Calculated properties

Task: estimate the r²SCAN+rVV10 result for the (20-1) facet of monoclinic (NO)F·3HF (#9) (remark: may be polar).
Answer: surface energy per unit area 0.26 J/m2

Q: What does r2SCAN meta-GGA give for the (10-11) facet of trigonal BaW6Br3Cl11 (#159) (remark: may be polar)?
A: The surface energy per unit area is 0.22 J/m2.

Task: estimate the r2SCAN meta-GGA result for the (110) surface of CsAlS2 (C2/c).
Answer: surface energy per unit area 0.14 J/m2

Q: What does r²SCAN+rVV10 give for the (0001) surface of AsP (R3m)?
A: The surface energy per unit area is 0.27 J/m2.

Task: estimate the r2SCAN meta-GGA result for the (11-20) facet of rhombohedral Ba2BiNbO6 (#148) (remark: may be polar).
Answer: surface energy per unit area 1.10 J/m2

Q: What does r²SCAN+rVV10 give for the (20-3) facet of monoclinic Sc10O6Se9 (#12)?
A: The surface energy per unit area is 0.68 J/m2.

Q: What does r2SCAN meta-GGA give for the (116) facet of tetragonal FeAl2N3 (#119)?
A: The surface energy per unit area is 2.28 J/m2.

Task: estimate the r²SCAN+rVV10 result for the (11-20) facet of hexagonal KSiAs (#186).
Answer: surface energy per unit area 0.60 J/m2

Task: estimate the r²SCAN+rVV10 result for the (10-11) facet of rhombohedral Co2AlRh3S8 (#160).
Answer: surface energy per unit area 1.13 J/m2

Task: estimate the r2SCAN meta-GGA result for the (20-1) surface of Ti2PoO6 (C2/c) (remark: perhaps lowered by a distortion).
Answer: surface energy per unit area 0.70 J/m2

Task: estimate the r2SCAN meta-GGA result for the (-112) facet of triclinic Cu2Hg3Ga2S2Cl6 (#2).
Answer: surface energy per unit area 0.09 J/m2

Task: estimate the r2SCAN meta-GGA result for the (101) surface of Cu5S2Cl3 (C2).
Answer: surface energy per unit area 0.22 J/m2

Task: estimate the r2SCAN meta-GGA result for the (120) facet of monoclinic CsAlSeS (#14).
Answer: surface energy per unit area 0.17 J/m2

Q: What does r2SCAN meta-GGA give for the (100) facet of monoclinic NaSbP2S6 (#4)?
A: The surface energy per unit area is 0.14 J/m2.

Q: What does r2SCAN meta-GGA give for the (211) facet of orthorhombic RaAu (#62)?
A: The surface energy per unit area is 0.45 J/m2.

Q: What does r2SCAN meta-GGA give for the (111) facet of orthorhombic MgF2 (#60)?
A: The surface energy per unit area is 0.83 J/m2.

Task: estimate the r²SCAN+rVV10 result for the (101) facet of monoclinic ordered KIn0.5Ga0.5Sn2 (#4).
Answer: surface energy per unit area 0.53 J/m2

Q: What does r²SCAN+rVV10 give for the (310) surface of SbI4 (P-43m) (remark: perhaps lowered by a distortion)?
A: The surface energy per unit area is 0.09 J/m2.

Q: What does r2SCAN meta-GGA give for the (001) facet of orthorhombic Fe2Pd6Cu (#69)?
A: The surface energy per unit area is 1.77 J/m2.

Q: What does r²SCAN+rVV10 give for the (110) surface of RhTe2 (Pa-3)?
A: The surface energy per unit area is 0.78 J/m2.

Q: What does r2SCAN meta-GGA give for the (310) facet of tetragonal Pt2B (#136)?
A: The surface energy per unit area is 1.32 J/m2.

Task: estimate the r2SCAN meta-GGA result for the (110) surface of Cu4Si5S8 (I-4m2).
Answer: surface energy per unit area 0.31 J/m2

Task: estimate the r2SCAN meta-GGA result for the (001) facet of orthorhombic Sc3SiSe2 (#71).
Answer: surface energy per unit area 0.67 J/m2

Task: estimate the r²SCAN+rVV10 result for the (331) surface of Mg8CuAg7Sb8 (F-43m).
Answer: surface energy per unit area 0.92 J/m2

Q: What does r²SCAN+rVV10 give for the (10-14) facet of rhombohedral BiMgSe2 (#166) (remark: perhaps lowered by a distortion)?
A: The surface energy per unit area is 0.15 J/m2.

Q: What does r2SCAN meta-GGA give for the (100) facet of orthorhombic Co2CdIn5 (#66)?
A: The surface energy per unit area is 0.78 J/m2.

Task: estimate the r2SCAN meta-GGA result for the (100) facet of cubic Sc3Al5O12 (#230).
Answer: surface energy per unit area 1.82 J/m2

Task: estimate the r2SCAN meta-GGA result for the (150) facet of CrB-type WB.
Answer: surface energy per unit area 2.79 J/m2

Task: estimate the r2SCAN meta-GGA result for the (111) facet of orthorhombic Ta3Re2B2 (#65).
Answer: surface energy per unit area 3.37 J/m2

Q: What does r²SCAN+rVV10 give for the (010) facet of orthorhombic ordered GaSb0.5As0.5 (#31)?
A: The surface energy per unit area is 0.67 J/m2.

Task: estimate the r2SCAN meta-GGA result for the (101) surface of GaSiSb (P41212) (remark: may be polar).
Answer: surface energy per unit area 0.88 J/m2

Task: estimate the r2SCAN meta-GGA result for the (100) surface of GeSi7C8 (P-4m2).
Answer: surface energy per unit area 3.11 J/m2